First-principles data

When CrPd₂ in P2₁/m is calculated with DFT (PBEsol), the a is 3.760 angstrom, the b lattice parameter is 3.907 angstrom, the lattice constant c is 6.032 angstrom, the density is 10.44 g/cc, the average nearest-neighbor distance is 2.642 angstrom and the ∠(a, c) of the conventional cell is 108.0 degrees.